Simulation summary

Hf2 N1 Sn1 (space group R-3m) by WC => density of states within about 0.2 eV of the Fermi level 0.494 states/eV per atom, mean Fermi velocity 5.862 10⁵ m/s
TaMo5 (space group P4/mmm) by BLYP => density of states within about 0.2 eV of the Fermi level 0.611 states/eV per atom
Lu1 Mg1 Y1 (space group I4mm) by r²SCAN (remark: doubtful: the average over energy may be far from the value at the Fermi level itself, and can even change the other way) => density of states within about 0.2 eV of the Fermi level 1.301 states/eV per atom, mean Fermi velocity 2.376 10⁵ m/s
TiPt2Al (space group Fm-3m), on the lattice of TiCu2Al by GGA-PBEsol => density of states within about 0.2 eV of the Fermi level 0.810 states/eV per atom, mean Fermi velocity 4.146 10⁵ m/s
Ta2MoN3 (space group R32), +2% uniaxial strain along [0001] by AM05 => density of states within about 0.2 eV of the Fermi level 0.398 states/eV per atom
Ni1 Rh2 Ti1 (space group P4/mmm) by AM05 => density of states within about 0.2 eV of the Fermi level 0.924 states/eV per atom, mean Fermi velocity 3.347 10⁵ m/s
Al1 Bi2 Tl1 (space group I-42d) by GGA-PBEsol => density of states within about 0.2 eV of the Fermi level 0.112 states/eV per atom
Zr3RhNi2 (space group P4/mmm) by HSE12s (remark: doubtful: this method may have relaxed the cell to another structure than the given one) => density of states within about 0.2 eV of the Fermi level 0.720 states/eV per atom